Q: What does r2SCAN+rVV10 give for Si3AsTe6 in P21/m?
A: The formation energy from the elements is 0.1 eV atom⁻¹.

Q: What does r2SCAN+rVV10 give for KMgSb in P4/nmm?
A: The formation energy from the elements is -0.7 eV atom⁻¹.